Formula; Symmetry; System; Theory; Remark; Result
Ge2BiSbTe5; R3m; +0.8% biaxial strain in the (0001) plane; rev-vdW-DF2; -; "energy relative to the unstrained cell 0.737 meV/atom; mean in-plane stress, positive in tension 0.541 GPa"
PtCuAl2; P2/m; +3% biaxial strain in the (001) plane, other dimensions held; EAM (force field); doubtful: it relaxed to a cell whose proportions differ from the given one's by over 8%; "energy relative to the unstrained cell 25.01 meV/atom; mean in-plane stress, positive in tension 8.379 GPa"
ordered Cs0.5Na0.5Cl; R-3m, rhombohedral; (0001) in-plane biaxial strain of +1.5%; GGA-PBE; -; "energy relative to the unstrained cell 0.776 meV/atom; mean in-plane stress, positive in tension 0.351 GPa"
cubic calcium titanate; Pm-3m, cubic; (001) in-plane biaxial strain of +1%; GGA-PBE; -; "energy relative to the unstrained cell 2.523 meV/atom; mean in-plane stress, positive in tension 3.577 GPa"
ordered InP0.2As0.8; I-4m2, tetragonal; (001) in-plane biaxial strain of +4.5%; r2SCAN+D3(BJ); -; "energy relative to the unstrained cell 25.43 meV/atom; mean in-plane stress, positive in tension 3.170 GPa"
MoSSe; P-6m2, hexagonal; shear strain of +4.5% between the [11-20] and [1-100] directions; SevenNet-0+D3(BJ) (machine-learned potential); -; "energy relative to the unstrained cell 4.576 meV/atom; shear stress 1.758 GPa"
Mo4S7Se; P3m1; -3% biaxial strain in the (0001) plane; PBE+D3(BJ); -; "energy relative to the unstrained cell 29.55 meV/atom; mean in-plane stress, positive in tension -9.224 GPa"
MgScAlO4; R3m; +0.5% biaxial strain in the (0001) plane; GGA-PBEsol; -; "energy relative to the unstrained cell 0.513 meV/atom; mean in-plane stress, positive in tension 1.496 GPa"